{"compound": "Bi2Si3O9", "space_group": "P63/m, No. 176", "method": "r2SCAN+rVV10", "bulk elastic modulus [GPa]": 67}
{"compound": "ThCu2As2", "space_group": "Pnma, No. 62", "method": "r2SCAN meta-GGA", "bulk elastic modulus [GPa]": 111}
{"compound": "BaZrN2", "space_group": "P4/nmm, No. 129", "method": "r2SCAN meta-GGA", "bulk elastic modulus [GPa]": 108}
{"compound": "Ni3Cu4", "space_group": "I4/mmm, No. 139", "method": "r2SCAN meta-GGA", "bulk elastic modulus [GPa]": 187}
{"compound": "VZn2", "space_group": "I4/mmm, No. 139", "method": "r2SCAN+rVV10", "bulk elastic modulus [GPa]": 117}
{"compound": "cubic Laves phase ScAl2", "method": "r2SCAN meta-GGA", "bulk elastic modulus [GPa]": 95}
{"compound": "Sr2BiVO6", "space_group": "Cmc21, No. 36", "method": "r2SCAN+U", "bulk elastic modulus [GPa]": 58}
{"compound": "BiO(PO4)", "space_group": "P212121, No. 19", "method": "r2SCAN meta-GGA", "bulk elastic modulus [GPa]": 50}